Computed values

| crystal | space group | case | functional | remark | result |
|---|---|---|---|---|---|
| bare monoclinic HfO2(001) | - | N atom (bonded to 2 C and Hf, and to Hf of the surface; one of 2 alike) of intact adsorbed Hf(NMe2)4, coverage 0.95 per nm² | r²SCAN ΔSCF on r²SCAN+rVV10 geometries | not checked against measurements; the surface is metastable, as it has a lower form; partly dissociated, with a bond stretched by over 18%; includes a rearrangement of the slab | N 1s binding energy minus that of N bonded to 2 C and one Hf in Hf(NMe2)4 gas 0.22 eV; N 1s BE shift due to initial-state effects, relative to N with bonds to 2 C and Hf in Hf(NMe2)4 vapor 1.37 eV; final-state (FS) term of the N 1s CLS vs. N coordinated by 2 C and Hf in a free TDMAH molecule -1.15 eV |
| clean Ir(111) surface | - | N atom (in C8H20N2Si; bonded to H, C and Si, and to Ir of the surface) of reacted SiH2(NHtBu)2 (split into C8H20N2Si (on Ir) and 2 × H (on Ir)), θ = 0.63 nm⁻² | r²SCAN ΔSCF on r²SCAN+rVV10 geometries | not checked against measurements; other products may be lower | core-level N 1s binding-energy shift (relative to N bonded to H, C and Si in gaseous SiH2(NHtBu)2, after adding the adsorbate-free surface's work function) 0.37 eV; initial-state part of the N 1s shift (relative to N bonded to H, C and Si in gaseous SiH2(NHtBu)2, after adding the adsorbate-free surface's work function) 3.18 eV; final-state (screening) part of the N 1s shift (relative to N bonded to H, C and Si in gaseous SiH2(NHtBu)2, after adding the adsorbate-free surface's work function) -2.81 eV |
| bare β-Si3N4(0001) | - | N atom (bonded to 2 C and Hf, and to Si of the surface; one of 3 alike) of intact adsorbed Hf(NEtMe)4, coverage 0.67 per nm² | PBEsol ΔSCF on r²SCAN+rVV10 geometries | not checked against measurements; the surface is metastable, as it has a lower form; partly dissociated, with a bond stretched by over 18% | N 1s core-level shift relative to N bonded to 2 C and one Hf in gas-phase Hf(NEtMe)4 1.75 eV |
| h-BN | P63/mmc | Be on B's site, at the measured lattice, charge -1, atom: N with 2 B at 1.40 Å and 1 Be at 1.55 Å, 1.5 Å from the defect | PBEsol ΔSCF on r²SCAN geometries | such values missed their lab check | N 1s XPS chemical shift relative to the defect-free host -2.42 eV |
| polar-oriented GaN with SiO$_{2}$ overlayers | - | N atom (bonded to 4 Ga at 1.89 to 2.01 Å; 2.8 Å from the defect's centre; 1.4 Å into the GaN from the interface at the Ga face (0001) of GaN) at an O vacancy with added F (charge 0; spin moment 1 μB; 1.0 Å into the amorphous SiO2 from the interface at the Ga face (0001) of GaN) in a stack | PBEsol ΔSCF on HSE06 geometries | atoms' shifts narrowly missed their lab check; one small model of the interface; the mean of any spin-split line | ΔE$_{B}$(N 1s) relative to the same atom in the defect-free system 0.19 eV |
| F/Si(100)-(2×1) (1 ML, one F per dimer atom) | - | N atom (in C9H17HfN2; bonded to 2 C and Hf; one of 2 alike) of reacted HfCp(NMe2)3 (split into C9H17FHfN2 (with F from the slab, with no bond to the surface) and C2H6N (on Si)), θ = 0.85 nm⁻² | r²SCAN ΔSCF on r²SCAN+rVV10 geometries | not checked against measurements; other products may be lower | N 1s CLS referenced to N bonded to 2 C and Hf in free CpHf(NMe2)3, average of 3 like atoms 0.56 eV; ΔE$_{IS}$(N 1s) relative to N bonded to 2 C and Hf in gaseous HfCp(NMe2)3, averaged over 3 such atoms 1.43 eV; final-state (screening) part of the N 1s shift relative to N bonded to 2 C and Hf in gaseous HfCp(NMe2)3, a mean over 3 such atoms -0.87 eV |
| α-cristobalite SiO2(101) with 4.9 single silanols per nm² | - | N atom (in C8H21HfN2; bonded to 2 C and Hf; one of 2 alike) of the adsorbed product of the step O-Hf(NEt2)3* → O-HfH(NEt2)2* + EtN=CHMe (earlier: Hf(NEt2)4 binds at O-H and loses NEt2 as HNEt2), coverage 0.61 per nm² | r²SCAN ΔSCF on r²SCAN+rVV10 geometries | not checked against measurements; the product may have lower forms | ΔE$_{B}$(N 1s) vs. N bonded to 2 C and Hf in gas-phase Hf[N(C2H5)2]4 0.10 eV; initial-state part of the N 1s shift (relative to N bonded to 2 C and Hf in gaseous Hf(NEt2)4) 0.57 eV |
| bare β-Ga2O3(010) | - | N atom (in H8NSi3; bonded to 3 Si, and to Ga of the surface) of reacted trisilylamine (split into H8NSi3 (on Ga and O) and H (on Ga)), coverage 0.73 per nm² | HSE06 ΔSCF on r²SCAN+rVV10 geometries | not checked against measurements; the surface is metastable, as it has a lower form; other products may be lower | ΔE$_{B}$(N 1s) relative to N bound to 3 Si in SiH$_{3}$(NSi$_{2}$H$_{6}$)(g) 1.19 eV |
| hydroxylated h-La$_{2}$O$_{3}$(0001) with 10.0 OH nm⁻² | - | N atom (in C4H13N2OTi; bonded to 2 C and Ti; one of 2 alike) of the adsorbed product of the step O-Ti(NMe2)3* + H2O → O-Ti(NMe2)2(OH)* + HNMe2 (earlier: Ti(NMe2)4 binds at O-H and loses NMe2 as HNMe2), θ = 0.83 nm⁻² | HSE06 ΔSCF on r²SCAN+rVV10 geometries | not checked against measurements; one of several forms of this termination; the surface is metastable, as it has a lower form; the product may have lower forms; a little less sure, as it converged slowly | N 1s core-level shift with respect to N bound to 2 C and Ti in gaseous Ti(NMe2)4 -1.58 eV |
| Si3N4 on the polar faces of GaN | - | N atom (bonded to 4 Ga at 1.88 to 2.03 Å; 2.9 Å from the defect's centre; 3.2 Å into the GaN from the interface at the N face (000-1) of GaN) at interstitial H (charge +1; 5.2 Å into the GaN from the interface at the N face (000-1) of GaN) in a stack | HSE06 ΔSCF | atoms' shifts narrowly missed their lab check; one small model of the interface | N 1s binding energy minus its average over interior sites of the GaN without the defect 0.87 eV |
| hydroxylated monoclinic ZrO$_{2}$($\bar{1}$11) surface (4.5 bridging OH/nm²) | - | N atom (bonded to H, C and N; donating an H bond to O) of intact adsorbed 1,2,4-triazole, θ = 0.75 nm⁻² | PBEsol ΔSCF on r²SCAN+rVV10 geometries | not checked against measurements | core-level N 1s binding-energy shift (relative to N bonded to H, C and N in gaseous triazole) -1.50 eV |
| Al$_{2}$O$_{3}$ layer on the (0001) surface of Al$_{0.25}$Ga$_{0.75}$N | - | N atom (bonded to 2 Al at 1.87 to 1.89 Å and 2 Ga at 1.95 to 1.99 Å; 3.3 Å from the defect's centre; 4.1 Å into the Al0.25Ga0.75N from the interface at the Ga face (0001) of Al0.25Ga0.75N) at an N vacancy (charge -1; 4.0 Å into the Al0.25Ga0.75N from the interface at the Ga face (0001) of Al0.25Ga0.75N) in a stack | HSE06 ΔSCF | atoms' shifts narrowly missed their lab check; one small model of the interface; the glass has partly ordered | N 1s binding energy minus its average over interior sites of the Al$_{0.25}$Ga$_{0.75}$N without the defect -0.87 eV |
| Al$_{2}$O$_{3}$ layer on the (0001) surface of GaN | - | N atom (bonded to 4 Ga at 1.88 to 2.10 Å; 2.5 Å from the defect's centre; 3.6 Å into the GaN from the interface at the Ga face (0001) of GaN) at a Ga vacancy (charge -3; 6.1 Å into the GaN from the interface at the Ga face (0001) of GaN) in a stack | HSE06 ΔSCF | atoms' shifts narrowly missed their lab check; one small model of the interface; the glass has partly ordered; not converged with the cell's size | N 1s binding energy minus its average over interior sites of the GaN without the defect -1.67 eV |
| hydroxyl-terminated α-Al$_{2}$O$_{3}$(0001) at a bridging OH coverage of 15.3 nm⁻² | - | N atom (in a molecule with no bond to the surface; bonded to H, C and Si; accepting an H bond from O) of intact adsorbed SiH2(NHtBu)2, θ = 0.73 nm⁻² | HSE06 ΔSCF on r²SCAN+rVV10 geometries | not checked against measurements | core-level N 1s binding-energy shift (relative to N bonded to H, C and Si in gaseous SiH2(NHtBu)2) -0.66 eV |
| wurtzite aluminium nitride | - | $\mathrm{Zr_{Al}}$-$\mathrm{Ga_{Al}}$ associate, charge +1, atom: N with 2 Al at 1.90 Å, 1 Ga at 1.97 Å and 1 Zr at 2.06 Å, 2.0 Å from the defect | r²SCAN ΔSCF | such values missed their lab check | N 1s XPS chemical shift relative to the defect-free host 0.67 eV; N 1s initial-state CLS vs. defect-free bulk 1.03 eV; final-state term of the N 1s CLS (referenced to the defect-free bulk) -0.36 eV |
| Si3N4 on the polar faces of Al0.25Ga0.75N | - | N atom (bonded to 2 Si at 1.66 to 1.71 Å with an angle of 151°; 2.8 Å from the defect's centre; 1.4 Å into the amorphous Si3N4 from the interface at the N face (000-1) of Al0.25Ga0.75N) at an N dangling bond (backed by two Ga and one Al) (charge -1; 0.7 Å into the Al0.25Ga0.75N from the interface at the N face (000-1) of Al0.25Ga0.75N) in a stack | HSE06 ΔSCF | atoms' shifts narrowly missed their lab check; one small model of the interface; the defect has rebonded away from its first site; includes this model's interface dipole | N 1s binding energy minus its average over interior sites of the Al$_{0.25}$Ga$_{0.75}$N without the defect -1.80 eV |
| SiO2 on Si3N4 | - | N atom (bonded to 3 Si at 1.68 to 1.77 Å; bonded to the added Si; 6.5 Å into the amorphous Si3N4 from the other interface) at interstitial Si (charge 0; 6.6 Å into the amorphous Si3N4 from the interface) in a stack | HSE06 ΔSCF | atoms' shifts narrowly missed their lab check; one small model of the interface; includes a wider rearrangement of the stack; a bond of the stack has broken; not converged with the cell's size | ΔE$_{B}$(N 1s) referenced to the average line position inside the a-Si$_{3}$N$_{4}$ layer without the defect -0.64 eV |
| pristine surface of amorphous InGaZnO$_{4}$ | - | N atom (bonded to 2 C and Ta, and to Zn of the surface) of intact adsorbed Ta(NMe2)5, θ = 0.86 nm⁻² | r²SCAN ΔSCF on r²SCAN+rVV10 geometries | not checked against measurements; one small patch, and a learned potential made the glass; partly dissociated, with a bond stretched by over 18%; at best metastable, as a reacted form is lower; a bond of the surface opens | ΔBE(N 1s) referenced to N with 2 C neighbors and one Ta neighbor in gaseous Ta(NMe2)5, 5-atom average 0.80 eV; initial-state N 1s binding energy shift vs. N bonded to 2 C and Ta in gas-phase Ta(NMe2)5, mean of 5 such atoms 1.79 eV; screening contribution to the N 1s binding-energy shift relative to N bonded to 2 C and Ta in pentakis(dimethylamido)tantalum vapour, averaged over 5 such atoms -0.99 eV |
| dimerized (100) surface of Si$_{0.5}$Ge$_{0.5}$ with (2×1) periodicity and one chlorine atom adsorbed on each dimer atom | - | N atom (in C6H16NSi; bonded to 2 C and Si) of reacted SiH3(NiPr2) (split into C6H16ClNSi (with Cl from the slab, with no bond to the surface) and H (on Ge)), θ = 0.82 nm⁻² | HSE06 ΔSCF on r²SCAN+rVV10 geometries | not checked against measurements; one random arrangement of the alloy; other products may be lower | N 1s photoelectron binding-energy shift ΔE$_{b}$, taking N bonded to 2 C and Si in gaseous SiH$_{3}$(NiPr$_{2}$) as zero -0.32 eV |
| Ru(0001)-(2×2) with 0.25 ML of O in hcp sites | - | N atom (bonded to 2 C and Zr; one of 2 alike) of intact adsorbed ZrCp(NMe2)3, θ = 0.99 nm⁻² | RPBE ΔSCF on r²SCAN+rVV10 geometries | not checked against measurements; the hole is probably overscreened in this small cell | core-level N 1s binding-energy shift (relative to N bonded to 2 C and Zr in gaseous ZrCp(NMe2)3, a mean over 3 such atoms, after adding the adsorbate-free surface's work function) -0.05 eV |
| monoclinic HfO2(001) between TaN(001) electrodes | - | N atom (bonded to 5 Ta at 2.02 to 2.46 Å; 3.5 Å from the defect's centre; in the electrode's outer plane) at Al on Hf's site (3.2 Å into the monoclinic HfO2(001) from the electrode's outer plane) in a stack | LAK ΔSCF on r²SCAN geometries | atoms' shifts narrowly missed their lab check; one small model of the interface; the stack has a lower, rebuilt form; includes a wider rearrangement of the stack; atoms move off their sites | ΔE$_{B}$(N 1s) relative to the same atom in the defect-free system -0.49 eV |
| Al$_{0.25}$Ga$_{0.75}$N coherently grown on (0001)-oriented GaN | - | N atom (bonded to 4 Ga at 1.93 to 1.97 Å; 3.2 Å from the defect's centre; 4.2 Å into the GaN from the interface at the Ga face (0001) of GaN) at an N vacancy (charge +1; 4.2 Å into the GaN from the interface at the Ga face (0001) of GaN) in a stack | HSE06 ΔSCF | atoms' shifts narrowly missed their lab check; one small model of the interface; the alloy is an ordered stand-in | N 1s binding energy minus its average over interior sites of the GaN without the defect 0.42 eV |
| hydroxyl-terminated bixbyite In$_{2}$O$_{3}$(111) with 3.4 bridging OH groups per square nanometer | - | N atom (in C6H18N3Ti; bonded to 2 C and Ti) of the adsorbed product of the step O-H* + Ti(NMe2)4 → O-Ti(NMe2)3* + HNMe2, θ = 0.56 nm⁻² | r²SCAN ΔSCF on r²SCAN+rVV10 geometries | not checked against measurements; the product may have lower forms | N 1s core-level shift with respect to N bound to 2 C and Ti in gaseous Ti(NMe2)4 -0.28 eV; initial-state part of the N 1s shift (relative to N bonded to 2 C and Ti in gaseous Ti(NMe2)4) 0.52 eV; final-state (screening) part of the N 1s shift (relative to N bonded to 2 C and Ti in gaseous Ti(NMe2)4) -0.80 eV |
| clean Co(0001) surface | - | N atom (bonded to 2 N, and to Co of the surface) of intact adsorbed benzotriazole, θ = 1.19 nm⁻² | r²SCAN ΔSCF on r²SCAN+rVV10 geometries | not checked against measurements | core-level N 1s binding-energy shift (relative to N bonded to 2 N in gaseous benzotriazole, after adding the adsorbate-free surface's work function) -1.81 eV; initial-state part of the N 1s shift (relative to N bonded to 2 N in gaseous benzotriazole, after adding the adsorbate-free surface's work function) 1.61 eV; final-state (screening) part of the N 1s shift (relative to N bonded to 2 N in gaseous benzotriazole, after adding the adsorbate-free surface's work function) -3.42 eV |